MgPb2SnSe4 in P2/m | BLYP (remark: doubtful) | average electron effective mass 0.14 m0
titanium vanadium aluminum carbide (Ti3V3Al2C4) in No. 164 | PET-MAD-S 1.6 (machine-learned potential) | shear modulus (VRH average) 135.4 GPa | E_VRH 316.5 GPa | elastic stiffness c11 334.2 GPa | elastic stiffness c12 62.65 GPa | elastic stiffness c13 80.50 GPa | elastic stiffness c33 317.6 GPa
Zn2Rb2H4ClF in No. 139 | r2SCAN+SOC | heat of formation -0.70 eV atom⁻¹
GaIn2AlN4 in Cmmm | HSE06 hybrid DFT | computed E_g^dir 1.845 eV
Sn3ZrS6Se2 in No. 12 | PET-OMat-S (machine-learned potential) | bulk modulus K 35 GPa
BaCaF2 in R-3m | HSE06 hybrid DFT (remark: doubtful: it includes the strain energy of another functional's geometry) | heat of formation -3.01 eV atom⁻¹
Li6Br2ICl3 in No. 1 | HSE06 hybrid DFT (remark: doubtful: it includes the strain energy of another functional's geometry) | energy relative to the composition-weighted average of Li3BrI2 and Li3BrCl2 in their Imm2 forms 8.371 meV per atom
Sb2CrO2S3 in No. 139 | r2SCAN meta-GGA (remark: without LO-TO splitting) | maximum zone-center phonon frequency (no LO-TO splitting) 502 cm⁻¹
scandium aluminum boride (ScAl3B8) in No. 191 | r2SCAN meta-GGA | bulk modulus K 200 GPa
antiperovskite PtCr3N | r2SCAN meta-GGA (remark: not the ground state; doubtful) | lowest q = 0 optical phonon frequency ν_opt (minus sign if imaginary) -108.4 cm⁻¹
Ir4Pd2InGa5 in I4/mmm | AM05 | average DOS within approximately ±0.4 eV of the Fermi level 0.288 states/eV per atom
Ga2InNAs2 in No. 8 | DFT-LDA | heat of formation -0.19 eV atom⁻¹
titanium tantalum nitride (Ti3TaN) in No. 221, on the lattice of Hf3TaN | HSE06 hybrid DFT | average DOS within approximately ±0.2 eV of the Fermi level 0.388 states/eV per atom
1T-hafnium(IV) selenide in No. 164, -0.5% uniaxial strain along [0001] | r2SCAN+D3(BJ) | lowest q = 0 optical phonon frequency ν_opt (minus sign if imaginary) 106.7 cm⁻¹ | mean phonon thermal conductivity κ_ph at a temperature of 300 K 9.224 W/(m K) | κ_lat ⊥ c at 300 K 12.54 W/(m K) | κ_L,c(300 K) 2.582 W/(m K) | orientation-averaged phonon thermal conductivity at 300 K for isotopically pure material 9.323 W/(m K)
TaMnIrAl intermetallic in No. 216, +1.5% uniaxial strain along [111], other dimensions held | HSE06 hybrid DFT (remark: without LO-TO splitting) | maximum zone-center phonon frequency (no LO-TO splitting) 318 cm⁻¹
ordered Rb0.4Li0.6I in No. 12 | DFT-LDA | computed band gap 3.66 eV
Hf2S3Te in P3m1 | rVV10 | average DOS within approximately ±0.2 eV of the Fermi level 0.254 states/eV per atom | shear modulus (VRH average) 21.95 GPa | E_VRH 54.66 GPa | elastic stiffness c11 111.1 GPa | elastic stiffness c12 22.93 GPa | elastic stiffness c13 11.92 GPa
ordered ScTe0.5S0.5 in No. 194, on the lattice of Y2TeS | LAK | average DOS within approximately ±0.2 eV of the Fermi level 0.491 states/eV per atom
double perovskite NbLa2LiO6 | HSE06+BSE (remark: doubtful) | lowest direct exciton binding energy 0.898 eV | E_X (lowest bright state) 4.387 eV | refractive index at λ = 589 nm from the Bethe–Salpeter equation 2.245
copper indium aluminum selenide (Cu2InAlSe4) in No. 82 | HSE06 hybrid DFT | computed band gap 1.50 eV
Ba2Ra4As3I3 in P-1 | r2SCAN+SOC (remark: doubtful: it includes the strain energy of another functional's geometry) | energy relative to the composition-weighted average of Ra2AsI and Ba2AsI in their R-3m forms 2.418 meV per atom
MgZnHg4Se4Te2 in Cm | DFT-LDA | computed band gap 0.00 eV
Ga2MgSe3Te in No. 1 | DFT (PBEsol) | cell volume per atom 26.6 A^3/atom
Hf2Mn3Fe intermetallic in No. 166, -1% uniaxial strain along [0001] | OFR2 | magnetization M 0.63 μ_B/atom